Computed values

the (211) skutterudite LaPt4Ge12 surface (top layer Ge, then LaPt2 and, on the other side, top layer Ge, then Ge and Ge) was studied in DFT-r2SCAN, where its mean specific surface energy equals 1.22 J/m² and its mean direction-averaged surface stress (tensile positive) equals 0.4 N/m.
Within DFT-HSE06, the (130) K2GeAs2 surface (space group #72) (top layer K, then As and As, from the bulk band edges) is found to have an IP of 2.86 eV.
A self-trapped electron in C10H14N8O4S2 (space group P21/c) was studied in r²SCAN+rVV10, where its self-trapping energy equals 1.36 eV, its depth of the level below the bottom of the conduction band equals 3.18 eV, its lattice deformation energy equals 1.82 eV and its migration barrier equals 0.87 eV.
Within r²SCAN with HSE06 band edges, In on Cd's site in CdAl4As4Se (space group R3m) is found to have a number of unpaired electrons (q = +1) of 0.00, a number of unpaired electrons (q = 0) of 1 and a number of unpaired electrons (q = -1) of 0.00.
Within DFT-r2SCAN, a neutral Ba vacancy defect in Ba3Al4O9 (space group #2) (Wyckoff position 2i (0.3, 0.22, 0.46), Ba-rich limit) is found to have a ΔEf without atomic relaxation of 10.27 eV and a change in total magnetic moment of 2 Bohr magnetons.
the (100) B2 VMn surface (top layer Mn, then V and, on the other side, top layer V, then Mn) was studied in DFT-r2SCAN, where its mean specific surface energy equals 2.25 J/m² and its mean direction-averaged surface stress (tensile positive) equals 1.1 N/m.
Within r²SCAN with HSE06 band edges, O at the P position in Be2Ge2As3P (space group #5) (at the chemical potential limit most favorable to the defect) is found to have a formation energy for EF in the middle of the band gap of 3.67 eV.
Within DFT-r2SCAN, the (11-20) Ag3CuO2 surface (space group #166) (top layer a half layer of Ag, then AgCuO2) is found to have an average surface stress (fxx + fyy)/2 (positive in tension) of -0.3 N/m.
Within r²SCAN with HSE06 band edges, an Au vacancy defect in NaAu(IO3)4 (space group #1) (remark: further charges may be stable) is found to have a number of unpaired electrons (q = +3) of 0.00, a number of unpaired electrons (q = +1) of 2, a number of unpaired electrons (q = -1) of 0.00 and a number of unpaired electrons (q = -3) of 0.00.
Within DD-RSH-CAM, O vacancy in Ca4LaO(BO3)3 (space group Cm) (site 2a at 0.17 0 0.08) (remark: further charges may be stable) is found to have a transition level ε(1-/2-) measured from the VBM of 7.59 eV and a transition level ε(1-/2-) measured down from the CBM of 0.47 eV.
Within r²SCAN+rVV10, the (111) La3SbSe6 surface (space group #36) (top layer La, then Se, from the bulk band edges) is found to have an electron affinity of 3.69 eV.
Within r²SCAN+rVV10 with HSE06 band edges, a Bi antisite on the F site in Ca5Bi3F (space group #140) (remark: further charges may be stable) is found to have a 0–0 transition energy for electron capture starting from charge state 0 of 0.23 eV, a Franck–Condon shift for electron capture at charge 0 of 0.30 eV, an average phonon energy for electron capture in charge state 0 of 13 meV, a lower limit on the Huang–Rhys factor for electron capture by a center of charge 0 of 23.5 and a classical nonradiative multiphonon (NMP) barrier for electron capture in charge state 0 of 0.00 eV.
Within DFT-HSE06, a Sb vacancy defect in Sr4SbAsO (space group #107) is found to have a transition level ε(2+/1+) measured from the VBM of 0.62 eV, a transition level ε(2+/1+) measured down from the CBM of 1.12 eV, a transition level ε(1+/0) measured from the VBM of 1.73 eV and a transition level ε(1+/0) measured down from the CBM of 0.01 eV.
Within DFT-r2SCAN, the (001) Zn3Ta2O8 surface (space group #15) (top layer a half layer of Zn, then 2 O) is found to have an occupied surface-state energy relative to the VBM of 0.11 eV and an average surface stress (fxx + fyy)/2 (positive in tension) of 0.7 N/m.
the (100) C3H12Li2N6O7S surface (space group #15) (top layer H, then HON, from the bulk band edges) was studied in r²SCAN+rVV10, where its electron affinity equals 0.25 eV.
Within DFT-HSE06, the (111) surface of BaNiO2 (space group Cmcm) (ending in half a plane of Ba over O, from the bulk band edges) is found to have an IP of 3.82 eV.